Computed values

Compound	System	Functional	Remark	Shift of the vacuum level by the adsorbate (relative to the adsorbate-free surface) [eV]
α-cristobalite SiO2(101) surface with 4.9 single silanol groups per nm²	adsorbed product of the step O-SiH2(NEt2)* + O3 → O-SiH2(NEtCHMe-OOOH)* (earlier: SiH2(NEt2)2 binds at O-H and loses NEt2 as HNEt2), coverage = 0.61/nm2	r2SCAN on r2SCAN+rVV10 geometries	the product may have lower forms	-0.47
(2×1)-reconstructed Si(100) surface with one Si–OH and one Si–H per dimer, all Si–OH on the same side of the row	intact adsorbed N2H4, coverage = 0.85/nm2	r2SCAN on r2SCAN+rVV10 geometries	the surface is metastable, as it has a lower form	-0.57
pristine (001) facet of m-HfO2	reacted HCOOH (split into CHO2 (on Hf) and H (on O)), coverage = 0.95/nm2	r2SCAN on r2SCAN+rVV10 geometries	the surface is metastable, as it has a lower form; other products may be lower	-0.38